DFT results

According to GGA-PBEsol, Cu5PS4Cl2 (Amm2, No. 38) has a volume of 16.6 Å³/atom.

At the HSE06+D3(BJ) level, C16H4Cl4P4 (P-1, No. 2) (remark: doubtful: it includes the strain energy of another functional's geometry) shows a formation energy of 0.20 eV/atom.

According to HSE06+D3(BJ), C6H6O7 (P2_12_12_1, No. 19) (under 0.5 GPa pressure) has a theoretical band gap of 6.26 eV.

According to GGA-PBEsol, ordered Hf0.25Ti0.75Al2 (Cm, No. 8) has a formation energy of -0.43 eV/atom.

According to HSEsol, ordered Ga0.75Al0.25Se0.5S0.5 (P3m1, No. 156) (+2.4% axial strain along [1-100] at fixed cross-section) has a theoretical band gap of 1.96 eV.

At the MACE-MPA-0 (machine-learned potential) level, CoAu5 (P4/mmm) (remark: without LO-TO splitting) shows a highest zone-center phonon frequency of 178 cm-1.

According to rev-vdW-DF2, AuCl3 (P21/c) (+3% biaxial strain in the (001) plane, other dimensions held) (remark: doubtful) has a hole mass (harmonic mean over directions) of 2.515 m_e.

At the PBEsol+DMFT level, CoV2S6 (C2/m, No. 12) shows a largest lasting moment of a d shell in the paramagnet of 0.371 μB, a largest instantaneous moment of a d shell of 1.794 μB and a mass enhancement of the quasiparticles of 1.323.

At the GGA-PBEsol level, MnFeCoNi (I-4m2) shows a lowest optical phonon at the zone centre (negative if imaginary) of 223.2 cm⁻¹.

At the GGA-PBEsol level, SnSTe (F-43m, No. 216) (in the unit cell of ReSTe) shows a density of states within about 0.4 eV of the Fermi level of 0.323 states/eV per atom, a shear modulus (Hill average) of 18.65 GPa, a Young's modulus (Hill average) of 53.20 GPa, an elastic constant C11 of 147.8 GPa, an elastic constant C12 of 106.1 GPa and an elastic constant C44 of 17.33 GPa.

At the GAM level, ordered Mg0.25Cd0.5Zn0.25S (P-42m, No. 111) (in the unit cell of MgCd2ZnSe4) shows a shear modulus (Hill average) of 18.04 GPa, a Young's modulus (Hill average) of 42.89 GPa, an elastic constant C11 of 42.58 GPa, an elastic constant C12 of 13.01 GPa and an elastic constant C13 of 13.26 GPa.

At the r²SCAN+rVV10 level, MnPtO4 (C2/m, No. 12) shows a bulk modulus of 81 GPa.

At the GGA-PBEsol level, ordered Ga0.625Al0.375P (R3m, No. 160) shows a volume of 20.2 Å³/atom.

According to r²SCAN, Y4Co2Sn5 (C2/m, No. 12) (+0.5% (010) biaxial strain) has a density of states within about 0.4 eV of the Fermi level of 0.607 states/eV per atom, an energy relative to the unstrained cell of 0.540 meV/atom and a mean in-plane stress, positive in tension of 0.721 GPa.

According to BEEF-vdW, Mg3RuPd2InPb2 (Amm2, No. 38) has a volume of 20.4 Å³/atom.

According to r²SCAN, Hf6NO (R-3, No. 148) has a density of states within about 0.2 eV of the Fermi level of 0.407 states/eV per atom.